We ran r2SCAN+SOC on Pd8PtTe6 (space group Pm) (intermediate defect pair) and found that its density of states within about 0.4 eV of the Fermi level is 0.521 states/eV per atom.
When Mn8Ga3Ge (space group Amm2) is calculated with optPBE-vdW, the density of states within about 0.4 eV of the Fermi level is 1.081 states/eV per atom, the spin polarisation near the Fermi level is -32.39 % and the largest spin moment on one atom is 3.281 μB.
When Hf_Sc in CrB-type ScSi (site fraction 1/14) is calculated with PBEsol, the density of states within about 0.4 eV of the Fermi level is 0.516 states/eV per atom.
When Pt2B (space group P6_3/mmc) is calculated with BLYP, the density of states within about 0.4 eV of the Fermi level is 0.494 states/eV per atom.
We ran LDA+SOC on Sb_Nb in L12 NbRh3 (doped with 25% antimony) and found that its density of states within about 0.4 eV of the Fermi level is 0.725 states/eV per atom.
When Mn_Co (6-fold site) in NbCoCu (space group Amm2) (site fraction 1/12) is calculated with HSE06, the density of states within about 0.4 eV of the Fermi level is 0.562 states/eV per atom, the spin polarisation near the Fermi level is -10.85 %, the net spin moment of the cell is 32.92 μB and the largest spin moment on one atom is 3.817 μB.
We ran HISS on Zr3ZnN (space group Cmcm) and found that its density of states within about 0.4 eV of the Fermi level is 0.484 states/eV per atom.
We ran r2SCAN on neutral V_Ga (site 4 of 6) in Ga6Al2N7P (space group P3m1) (calculated in a cell of 48 atoms) and found that its density of states within about 0.4 eV of the Fermi level is 0.137 states/eV per atom.